First-principles data

Within r2SCAN, orthorhombic ordered Si0.5Sn0.5 (space group #44) is found to have a volume per atom of 28.6 Å³ per atom. Within r2SCAN+rVV10, monoclinic Sn2OF2 (space group #12) (remark: doubtful: the k-points may have missed a band edge, or a crossing of bands) is found to have an orientationally averaged effective hole mass (harmonic average) of 0.772 m₀. Within PET-MAD-S 1.6 (machine-learned potential), tetragonal GaSb (space group #119) (under uniaxial strain of -2.25% in the [110] direction) is found to have a volume per atom of 23.2 Å³ per atom. rhombohedral TiFeI6 (space group #146) was studied in rVV10, where its volume per atom equals 34.7 Å³ per atom.